Simulation summary

Formula	Method	Remark	Segregation energy referenced to the solute's lowest-energy site in bulk Cu (negative values favor segregation) [eV]
grain-boundary diffusion of Pd along the Σ11 (113)[1-10] symmetric tilt boundary of fcc Cu	RPBE	the same calculation in r2SCAN missed its lab check	-0.09